{"formula": "PtCs6SeI2", "sg": "P21/m", "xc": "r2SCAN+rVV10", "remark": "the crystal is unstable", "energy to give off solid I [eV per I atom]": 3.26}
{"formula": "NbZrI5", "sg": "P1", "xc": "r2SCAN+D4", "remark": "the crystal is unstable", "energy to give off solid I [eV per I atom]": 0.74}